First-principles data

With PBEsol, we obtain for AlO6Pb2Ta [P4/mmm, No. 123] (shear strain of +3% between the [001] and [110] directions) (remark: doubtful: the differences between the cells may be largely numerical noise or rounding) an effective mass of electrons of 0.41 m0.

Calculations on halite (sodium chloride) with PBE+D3(BJ) yield an effective mass of electrons of 0.40 m0.

With PBEsol, we obtain for LiZnP [F-43m] (+2.25% uniaxial strain along [110]) an effective mass of electrons of 0.32 m0.

With PBEsol, we obtain for 4H-silicon [P63/mmc, No. 194] an effective mass of electrons of 0.30 m0. In the lab, Si (phase not stated) shows an electron mass of 0.19 m_e (light electrons (smaller of two masses)).

Calculations on MgSn5O6 [Cm] with r2SCAN+rVV10 yield an effective mass of electrons of 0.30 m0.

With r²SCAN, we obtain for Ga3N4Sb [Cm, No. 8] (in the unit cell of Ga3AlN4) an effective mass of electrons of 0.46 m0.

Calculations on CaPbTe2 [P4/mmm] (+2.4% biaxial strain in the (001) plane, other dimensions held) with PBE yield an effective mass of electrons of 0.15 m0.

Calculations on Ge2SSe [P1, No. 1] with rVV10 yield an effective mass of electrons of 0.31 m0.

With optB88-vdW, we obtain for LiO6RbTa2 [Pmm2, No. 25] an effective mass of electrons of 0.49 m0.

Calculations on BaO6SrZr2 [Cmcm, No. 63] ((001)-plane biaxial strain: +1.6%) with mBJ yield an effective mass of electrons of 0.71 m0.

With r2SCAN+D3(BJ), we obtain for BGeLiO4 [I-4, No. 82] ((001)-plane biaxial strain: +1.2%) an effective mass of electrons of 0.58 m0.

With rVV10, we obtain for MoSTe3W [P3m1, No. 156] (ε_[1-100] = -2.4%, uniaxial) (remark: doubtful: the gap is so narrow that the bands may be inverted) an effective mass of electrons of 0.87 m0.

Calculations on ClO4Tl [F-43m, No. 216] with LDA yield an effective mass of electrons of 0.73 m0.

With PBE, we obtain for Ca4P2O [I4/mmm] an effective mass of electrons of 0.28 m0.

Calculations on dipotassium sodium hexafluoroaluminate (K2NaAlF6) [Fm-3m, No. 225] with r²SCAN yield an effective mass of electrons of 0.53 m0.

Calculations on MgO8W2Zn [P2, No. 3] ((001)-plane biaxial strain: +3%) with r²SCAN yield an effective mass of electrons of 1.54 m0.